Calculated properties

At the r2SCAN+rVV10 level, the band of the symmetric C-H stretch of CH3 bonded to Si (3 modes per cell) at the reacting site before the step O-SiMe3* + WF6 → O-WF5* + SiMe3F (earlier: SiMe3(NMe2) binds at O-H and loses NMe2 as HNMe2) on α-cristobalite SiO2(101) with 4.9 single silanols per nm² (1.6 nm² cell) (remark: not checked against measurements) shows an out-of-plane IR intensity per cell of 2.1 km/mol.